Calculated properties

ordered Ge0.75Si0.25 in #156 (+2.4% uniaxial strain along [1-100], other dimensions held) was studied in Tersoff (force field), where its E_strain equals 6.191 meV per atom and its uniaxial stress σ (positive in tension) equals 3.712 GPa.